DFT (PBEsol) run on magnesium lanthanum titanium oxide (MgLa2TiO6) in C2/m, +2.4% uniaxial strain along [001], other dimensions held finished: strain energy = 6.820 meV/atom, uniaxial normal stress (compression negative) = 7.481 GPa